RPBE//rev-vdW-DF2 predicts that CH3CH2CH2CH* → CH3CH2CH2C* + H* on Si-terminated HfSi(210) (b < c < a) has an activation barrier relative to the adsorbed reactant of 1.15 eV.
rev-vdW-DF2 predicts that the reaction Ti(HN(CH3)2)(N(CH3)2)(NH2)* → Ti(N(CH3)2)(NH2)* + HN(CH3)2* on N/Ti-terminated TiN(100) (remark: this method puts whole depositions too far uphill) has a ΔrE for separately adsorbed species of -0.04 eV.